First-principles data

Q: What does r2SCAN give for the (112) surface plane of NaSr2Pd2 in Immm?
A: The E_vac − EF is 2.75 eV.